First-principles data

| crystal | system | theory | remark | result |
|---|---|---|---|---|
| SiO2(101) (α-cristobalite, OSiMe3: 2.4 nm⁻², OH: 2.4 nm⁻²) | O atom (in a molecule with no bond to the surface; bonded to C; accepting an H bond from O) of intact adsorbed tBuCOOH, at a coverage of 0.61/nm² | r2SCAN ΔSCF on r2SCAN+rVV10 geometries | not checked against measurements; one of several forms of this termination; at best metastable, as a reacted form is lower | core-level O 1s binding-energy shift (relative to O bonded to C in gaseous tBuCOOH) -0.92 eV; initial-state part of the O 1s shift (relative to O bonded to C in gaseous tBuCOOH) 0.12 eV; final-state (screening) part of the O 1s shift (relative to O bonded to C in gaseous tBuCOOH) -1.04 eV |
| amorphous Al2O3 on amorphous InGaZnO4 | O atom (bonded to 1 Ga at 1.89 Å, 2 Zn at 2.05 to 2.06 Å and 1 In at 2.29 Å; 2.5 Å from the defect's centre; 5.7 Å into the amorphous InGaZnO4 from the other interface) at an O vacancy (charge 0; 6.4 Å into the amorphous InGaZnO4 from the interface) in a stack | r2SCAN ΔSCF on HSE06 geometries | atoms' shifts narrowly missed their lab check; one small model of the interface | core-level O 1s binding-energy shift (relative to the mean line inside the amorphous InGaZnO4 without the defect) 0.06 eV |
| ZnO | nitrogen on the oxygen site complexed with an interstitial lithium atom (N_{O}–Li_{i}), charge 0, Cs symmetry, local vibrational mode: the 3rd highest of 6, mainly a stretch of Zn-N | PBEsol at r2SCAN's lattice | its lab check passed, but had no case like this; may lie within the host's longitudinal optical band | harmonic wavenumber 591 cm-1 |
| an extra Mo atom in amorphous Ta3N5 | charge +5, Fermi level at mid-gap, mean over cells' lowest sites | r2SCAN+rVV10 on r2SCAN geometries | not checked against measurements; a learned potential made the glass | solution energy (against bulk Mo) -2.65 eV; solution energy (against a free Mo atom) -8.63 eV |
| F-covered AlN(0001) (3 F per 4 topmost Al) | surface Al atom (bonded to 3 N; 1.8 Å below the adsorbate-free surface's top heavy atom) beside intact adsorbed EtSH, at a coverage of 1.00/nm² | r2SCAN ΔSCF on r2SCAN+rVV10 geometries | its lab check passed, but had no case like this; the slab has an unscreened polarization field; the slab's own field lowers the top's lines by roughly 0.55 eV against the substrate's; its calibration, in a metal, may not carry over; a bond of the surface opens | core-level Al 2p3/2 binding energy (from the vacuum level of the adsorbate-free surface, calibrated to one measured line) 80.78 eV |
| amorphous Ga-Zn-O with Ga:Zn = 5:1 | O atom (bonded to 2 Ga and 1 Zn; 3.60 Å from the defect) at interstitial H (charge +1; as a hydroxyl; nearest metals Ga at 2.4 Å, Ga at 2.4 Å, Ga at 2.8 Å, Ga at 3.0 Å and Ga at 3.1 Å) | DFT (r2SCAN) | not checked against measurements; a learned potential made the glass; without the cell's charged background, about 0.2 eV higher per unit of positive charge; with the core hole its sign may differ | initial-state O 1s binding-energy shift (relative to its element's mean in the defect-free film) -0.13 eV; initial-state O 1s binding-energy shift (relative to the same atom without the defect) 0.26 eV |
| bixbyite In2O3 | nitrogen on the oxygen site complexed with nitrogen on the oxygen site (NO–NO), charge +2, spin 1, about C2 symmetry, nucleus: O with 4 In at 2.16 to 2.23 Å, 2.83 Å from the atom with the most spin, mean of 2 alike | r2SCAN on HSE06 geometries | - | quadrupole coupling eQVzz/h of ¹⁷O 1.04 MHz; net spin on the atom (in its Voronoi cell) 0.028 electrons |
| free-standing 2H-WS2 monolayer with Cd at the W site | - | dielectric-dependent range-separated hybrid r2SCAN | - | most stable charge with Fermi level in mid gap 0.00 e; highest stable charge 1 e; lowest stable charge -2 e |
| product complex of the gas-phase ligand exchange Pt(acac)2 + Al(CH3)2Cl → Pt(acac)Cl + Al(acac)(CH3)2 | singlet; acac: acetylacetonate | ωB97M-V//ωB97X-D3(BJ) | not checked against measurements | enthalpy at 298 K relative to the separated reactants -146.4 kJ/mol |
| monoclinic Ga2O3 | lithium on the gallium site complexed with nitrogen on the oxygen site (LiGa–NO), defect charge +2, electron spin 1/2, Ga site with 4 Ga–O bonds averaging 1.84 Å and O site with 3 O–Ga bonds averaging 1.87 Å, symmetry approx. C1 | r2SCAN on HSE06 geometries | - | net spin on all the Ga atoms 0.02 electrons; net spin on all the Li atoms 0.02 electrons; net spin on all the N atoms 0.55 electrons; net spin on all the O atoms 0.41 electrons |
| the reaction SiFN(CH3)2* → SiN(CH3)2* + F* on Co/Si-terminated CoSi2(110) | - | optB88-vdW//rev-vdW-DF2 | the same calculation in rev-vdW-DF2 missed its lab check; the surface itself rearranges | activation barrier from the adsorbed reactant 0.82 eV |
| third transition state in the aqueous cleavage of the Si-N bond of SiF2-NH in the ring SiF2NH(SiH2NH)3 (a cluster model of silicon nitride) by water (helped by H3PO4) | 3 further explicit waters, etchant at 1 mol/L, associative path; at this point: Si-O forms | ωB97M-V/SMD//B3LYP-D4 | - | Si-N Wiberg bond order (bond to the leaving group) 0.52; intrinsic atomic orbital charge on the central Si 1.89 e; intrinsic atomic orbital charge on the leaving N -0.95 e; Si-O Wiberg bond order (forming bond) 0.08 |
| fluorine substituting for oxygen in amorphous InGaZnO4 with a low density of 4.75 g/cm³ | - | DD-PBE0 | a learned potential made the glass; not checked against measurements | standard deviation over sites of the Fermi level, counted upwards from the conduction band minimum, at which the ion takes two electrons and parts into a neutral O vacancy and a distant ion (charge +1) 0.26 eV |
| single substitutional Ni impurity in the surface plane of Ti(0001) | - | BEEF-vdW on rescaled rev-vdW-DF2 geometries | the same calculation in rev-vdW-DF2 missed its lab check on pure metals; magnetic, but relaxed without spin | substitution energy (Ni taken from ferromagnetic solid Ni, Ti returned to solid Ti) -0.68 eV; segregation energy (from the like site 4.5 Å deep, negative if this site is favored) -0.48 eV |
| TaCl2F3 + HCl → TaCl3F2 + HF TS (protolysis, gas phase) | on the singlet potential energy surface | ωB97X-D3(BJ) | - | H-F distance (forming bond) 1.21 Å; H-F Mayer bond order (forming bond) 0.38 |
| SiH4* dissociation to SiH3* + H* on Cl/Rh(211) with 5.6 Cl atoms/nm² | A = 1.07 nm² | optB88-vdW//rev-vdW-DF2 | the same calculation in rev-vdW-DF2 missed its lab check on clean surfaces' barriers; an adsorbed state may be short-lived; only a state on top of the layer, and a chemisorbed one may have been missed; it may split as it lands; no saddle, as the path falls straight to the products; the top lies below the separated reactants or products | energy of the proposed path's top above the adsorbed reactant -0.03 eV |
| 4H-SiC | gallium on the silicon site complexed with magnesium on the silicon site (GaSi–MgSi), 4H polytype, charge -1, spin 1, on the hexagonal site of Si and the quasi-cubic site of Si, about C1 symmetry, nucleus: Si with 4 C at 1.81 to 1.89 Å, 1.81 Å from the atom with the most spin | DD-PBE0 on HSE06 geometries | the ground state is unsure | net spin on the atom (in its Voronoi cell) 0.006 electrons |
| a-InGaZnO (In:Ga:Zn = 10:1:1) | Zn atom (neighbours O at 2.09, 2.11, 2.13, 2.17 and 2.40 Å; H at 1.78 Å; nearest metal Zn at 2.78 Å; 1.78 Å from the defect) at interstitial H (charge -1; as H on metal; nearest metals Zn at 1.8 Å, In at 1.9 Å, In at 2.9 Å, In at 3.3 Å and In at 3.4 Å) | LAK ΔSCF on r2SCAN geometries | not checked against measurements; a learned potential made the glass; the structure isn't a minimum in HSE06; usually not the lowest form at this charge; without the cell's charged background, about 0.2 eV higher per unit of positive charge | core-level Zn 2p binding-energy shift (relative to its element's mean in the defect-free film) -0.22 eV |
| Ru(0001), with a full layer of H in fcc hollows | N atom (bonded to 2 C and Si) of intact adsorbed SiH3(NEt2), coverage 0.99 per nm² | r2SCAN+rVV10 | - | shortest bond length N-C 1.47 Å; longest bond length N-C 1.48 Å; bond length N-Si 1.76 Å; height above the adsorbate-free surface's top heavy atom 2.8 Å |
| reaction Ni(CH2CHCH2)Cp(g) + 3 CH3CH2OH(g) → Ni(s) + 8/3 CH3CHCH2(g) + 3 CH3CHO(g) | - | ωB97M(2) with measured sublimation enthalpies | the same calculation in ωB97M-V missed its lab check | reaction enthalpy at 298 K 1.55 eV |
| H-covered Ge(001)-2×1 | reaction GeH3SiH3(g) + H* → SiH3* + GeH4(g) (exchange with a surface group; the molecule's Si atom gives one of its own H atoms to the leaving group, and takes the surface's) at a surface Ge atom, 2.56 nm² cell | rev-vdW-DF2//r2SCAN+rVV10 | not checked against measurements; a higher saddle may lie on the way; a lower path may exist | activation barrier (from the adsorbed state) 2.26 eV; transition-state energy (relative to the separated reactants) 1.92 eV; reverse barrier (from the adsorbed products) 2.37 eV; overall barrier (largest rise from any state to a later one, desorption included) 2.26 eV |
| a-InGaZnO (In:Ga:Zn = 1:3:6) | O atom (neighbours Ga at 1.89 Å (which has 5 O), Zn at 1.95 Å (4 O), Zn at 2.12 Å (4 O), Ga at 2.17 Å (4 O); 2.84 Å from the defect) at an O vacancy with one H 2.4 Å away (charge 0; as H on metal; the missing O was bonded to 1 Ga and 2 Zn; the metals nearest to the vacant site are Zn at 1.6 Å, Ga at 1.8 Å, Ga at 2.7 Å, Zn at 2.9 Å and Zn at 3.4 Å) | HSE06 on r2SCAN geometries | a learned potential made the glass; this form is never the stable one in HSE06 | net s spin on the atom (in its PAW sphere) 0.007 electrons; net p spin on the atom (in its PAW sphere) 0.064 electrons |
| MgO | interstitial oxygen (O_{i}), spin magnetic moments of 1 and 0 μB in charge states +1 and 0, respectively | HISS + one-dimensional multiphonon theory with HSE06 coupling | the carrier changes its orbital on the way; from an extrapolated curve; other routes probably dominate; such values missed their lab check badly, and real capture can be far faster | direct multiphonon capture cross-section at 300 K (hole capture at charge 0) 1.4e-17 cm² |
| surface step H2* → 2 H* over Al-terminated RuAl(100) carrying 22.3 O per nm² | A = 1.07 nm² | RPBE//rev-vdW-DF2 | not checked against measurements; the surface itself rearranges; may include a further rebuilding of the surface | reaction energy (each species adsorbed separately) 0.35 eV |